Q: What does r2SCAN+rVV10 give for CdAlSbSe [#160]?
A: The shear modulus is 23 GPa and the Young's modulus is 61 GPa.

Q: What does DFT-r2SCAN give for interstitial Ni in Sc8C4N [R-3m] (remark: with one C atom pushed out of its site)?
A: The volume that one added Ni atom takes up is 13.3 Å³.

Q: What does DFT-r2SCAN give for Ca3SnTe4 [#123]?
A: The energy of the cheapest swap of two unlike atoms is 0.27 eV.

Task: estimate the r2SCAN+rVV10 result for ZrRhCu2(111) [#139].
Answer: work function 4.3 eV